DFT results

[TM] InAl5P2As4 (No. 156), neutral aluminum on the indium site (AlIn), 48-atom simulation cell, with respect to the elemental phases (remark: doubtful: it includes the strain energy of another functional's geometry): E_f = -0.69 eV
[optB88-vdW] HfZrAs2S2 (No. 5), neutral hafnium-site vacancy (VHf), 30-atom simulation cell, with respect to the elemental phases (remark: doubtful: it includes the strain energy of another functional's geometry): E_f = 5.70 eV
[optB88-vdW] SnGe14Si (No. 156), neutral silicon on the tin site (SiSn), 64-atom simulation cell, with respect to the elemental phases (remark: doubtful: it includes the strain energy of another functional's geometry): E_f = -0.49 eV
[SevenNet-l3i5 (machine-learned potential)] Ta-Rh compound Ta5Rh (No. 65), neutral rhodium on the tantalum site (RhTa) (next to 2 Rh and 12 Ta), 36-atom supercell, Ta-rich conditions: E_f = 0.02 eV
[DFT-LDA] La2Y3ScTe6 (P-1), neutral La interstitial, 36-atom cell, from the pure elements (remark: doubtful: it includes the strain energy of another functional's geometry): E_f = 0.91 eV
[PET-OMat-S (machine-learned potential)] CaMg2PAs (No. 156), neutral calcium-site vacancy (VCa), 45-atom simulation cell, with respect to the elemental phases: E_f = 4.35 eV
[LAK] indium gallium aluminum nitride (In2Ga2AlN5) (No. 8), neutral interstitial oxygen atom (O_i), 30-atom simulation cell, with respect to the elemental phases (remark: doubtful: it includes the strain energy of another functional's geometry): E_f = 0.53 eV
[DFT (PBEsol)] CaLaCuSe2Te (No. 63), neutral copper on the tellurium site (CuTe), 36-atom simulation cell, with respect to the elemental phases: E_f = 3.73 eV
[DFT (PBEsol)] Ta-Ru compound TaRu3 (No. 12), neutral tantalum-site vacancy (VTa), 32-atom supercell, Ta-rich conditions: E_f = 4.56 eV
[SevenNet-0 (machine-learned potential)] WMoSe2Te2 (No. 25), neutral selenium on the tellurium site (SeTe) (next to 3 W), 24-atom simulation cell, with respect to the elemental phases (remark: doubtful: it includes the strain energy of another functional's geometry): E_f = -0.77 eV
[DFT (r2SCAN)] copper titanium oxide (CuTi2O5) (No. 15), neutral copper-site vacancy (VCu), 32-atom simulation cell, with respect to the elemental phases: E_f = 2.83 eV
[PET-OMat-S (machine-learned potential)] In4Al2N5As (No. 8), neutral nitrogen-site vacancy (VN) (next to 4 In), 36-atom simulation cell, with respect to the elemental phases: E_f = 1.06 eV
[DFT (r2SCAN)] tin hafnium molybdenum sulfide (SnHf2MoS8) (No. 12), neutral tin on the hafnium site (SnHf), 24-atom simulation cell, with respect to the elemental phases: E_f = 3.99 eV
[DFT (r2SCAN)] lanthanum rhodium platinum phosphide (La2Rh3PtP4) (No. 21), neutral platinum on the rhodium site (PtRh) (4-fold site), 30-atom simulation cell, with respect to the elemental phases: E_f = 0.06 eV
[hybrid DFT (HSE06)] Sc5SiTe5 (No. 2), neutral tellurium-site vacancy (VTe) (site 1 of 3), 33-atom simulation cell, with respect to the elemental phases (remark: doubtful: it includes the strain energy of another functional's geometry): E_f = 3.66 eV
[MS-B86bl] W-Rh-Pt-Ni compound WRhPtNi (No. 119), neutral nickel on the tungsten site (NiW), 32-atom simulation cell, with respect to the elemental phases (remark: doubtful: it includes the strain energy of another functional's geometry): E_f = 1.03 eV